DFT (r2SCAN) predicts that bcc Mo symmetric tilt Σ9 (114)/[1-10] GB with Pd solute (substituting on the most open Mo site, one solute atom per 0.84 nm²) (remark: this method missed its lab check) has a segregation energy ΔE$_{seg}$ from a bulk Mo substitutional site (negative if bound) of -1.03 eV.